First-principles data

- tetragonal Mg12RhIn3 (P4/mmm): LDA (remark: doubtful: it includes the strain energy of another functional's geometry) energy of formation -0.13 eV/atom
- monoclinic Cs2Al2P2S (C2/m): SevenNet-l3i5 (machine-learned potential) energy of formation -0.80 eV/atom
- La5TlS4 (I4/m): PET-MAD-S 1.6 (machine-learned potential) energy of formation -2.03 eV/atom
- tetragonal Ba2IrCuO6 (I4/m): N12 (remark: doubtful: it includes the strain energy of another functional's geometry) energy of formation -1.51 eV/atom